Task: estimate the AM05 result for Lu substituting for Ag in AgAlTe2 in I-42d (1 in 10) (remark: doubtful: it includes the strain energy of another functional's geometry).
Answer: substitution energy E<sub>sub</sub> 0.88 eV

Task: estimate the SevenNet-l3i5 (machine-learned potential) result for S substituting for Se in Ni3Bi2Se2 in I213 (1 in 8).
Answer: substitution energy E<sub>sub</sub> -0.64 eV

Task: estimate the PBEsol result for Ba substituting for Sr in scheelite-type SrMoO4 in I41/a (1 in 8).
Answer: substitution energy E<sub>sub</sub> 0.21 eV

Task: estimate the optB88-vdW result for a Ga<sub>Mo</sub> center (site 2 of 3) in Mo<sub>3</sub>VSe<sub>3</sub>Te<sub>5</sub> in P3m1 (1 in every 9 substituted) (remark: doubtful: it includes the strain energy of another functional's geometry).
Answer: substitution energy E<sub>sub</sub> 2.31 eV

Q: What does r²SCAN+rVV10 give for Sb substituting for Sn in ZnIn2SnO6 in R3 (1 in 7) (remark: doubtful: it includes the strain energy of another functional's geometry)?
A: The substitution energy E<sub>sub</sub> is 1.54 eV.

Q: What does PBEsol give for a Sb<sub>Se</sub> center (6-fold site) in CsCuZrSe<sub>3</sub> in Cmcm (1 in every 18 substituted)?
A: The substitution energy E<sub>sub</sub> is 2.34 eV.

Task: estimate the BEEF-vdW result for a W<sub>Ta</sub> center in TiSi<sub>3</sub>TaC<sub>5</sub> in P3m1 (1 in every 4 substituted) (remark: doubtful: it includes the strain energy of another functional's geometry).
Answer: substitution energy E<sub>sub</sub> 0.76 eV

Task: estimate the r2SCAN result for a Sb<sub>Ge</sub> center (site 3 of 3) in Si<sub>6</sub>Ge<sub>5</sub>Sn in P-4m2 (1 in every 20 substituted).
Answer: substitution energy E<sub>sub</sub> 0.99 eV